First-principles data

BaP2Pd in Cmcm, #63 by GGA-PBE → formation energy -0.86 eV per atom
B4Ge2Mo5Ti5 in Cm, #8 by r²SCAN → formation energy -0.67 eV per atom
Bi2I10Sn3Sr2 in R-3m, #166 by r²SCAN+rVV10 → formation energy -0.94 eV per atom
BNiW in Pnma, #62 by GGA-PBE → formation energy -0.36 eV per atom
NaTcO(PO4) in C2/c by r²SCAN → formation energy -2.15 eV per atom
BaO6Ra2Te in C2/m, #12 by r²SCAN → formation energy -2.43 eV per atom
U5Si2P2 in Cmce by r²SCAN → formation energy -0.67 eV per atom
double perovskite barium lutetium tantalate by GGA-PBE → formation energy -3.17 eV per atom
Ag2F5 in C2/m, #12 by r²SCAN → formation energy -1.25 eV per atom
AsCs2F6Rb in Fm-3m, #225 by HSE → formation energy -2.54 eV per atom
BeSbF5 in P1 by r²SCAN+rVV10 → formation energy -2.93 eV per atom
RbClO4 (rubidium perchlorate) in Cmcm, #63 by r²SCAN → formation energy -0.71 eV per atom; vs observed: RbClO4 (Pnma): formation enthalpy -104.5 kcal/mol (298 K)
F5FeMn in C2/c, #15 by r²SCAN+U → formation energy -2.76 eV per atom
Br5PdRb2 in P4/mmm, #123 by HSEsol → formation energy -1.20 eV per atom
Li2Mn2OSe2 in I4/mmm, #139 by r²SCAN+rVV10 → formation energy -1.36 eV per atom
TiBAsO6 in Ima2 by HSE → formation energy -2.20 eV per atom
CeFeH2Sn in Cmcm, #63 by r²SCAN → formation energy -0.38 eV per atom
CeGaNi4 in Cmmm, #65 by r²SCAN → formation energy -0.44 eV per atom
BKO6Si2 in P1, #1 by r²SCAN → formation energy -2.80 eV per atom
CrMg2O6Ru in R3, #146 by r²SCAN+U → formation energy -2.25 eV per atom
LiNTi3 in Pm-3m, #221 by GGA-PBE → formation energy -0.60 eV per atom
AlP (aluminum phosphide) in Aem2, #39 by r²SCANh → formation energy -0.67 eV per atom; vs observed: AlP (F-43m): formation enthalpy -166.5 kJ/mol (single crystal, 298 K)
F7IMn in C2/m, #12 by r²SCAN → formation energy -2.00 eV per atom
TlCu2VO4 in P42/m by r²SCAN → formation energy -1.41 eV per atom
NaY(CO3)2 (sodium yttrium carbonate) in P-42m, #111 by r²SCAN → formation energy -2.18 eV per atom
CuGd2O5Rb in P4/mbm, #127 by GGA-PBE → formation energy -2.27 eV per atom
OsC2O2I3 in P1 by r²SCAN+D3 → formation energy -0.49 eV per atom
CrB in Cmcm by GGA-PBE → formation energy -0.53 eV per atom; vs observed: formation enthalpy -75.4 kJ/mol, or -0.391 eV/atom (orthorhombic)
Ga3Lu3O14WZn2 in P321, #150 by r²SCAN → formation energy -2.50 eV per atom
CuLuS2 in P21/c, #14 by GGA-PBE → formation energy -1.30 eV per atom
C4RuSc3 in Immm, #71 by r²SCAN → formation energy -0.57 eV per atom
BaI6Th in P-31c, #163 by r²SCAN+rVV10 → formation energy -1.59 eV per atom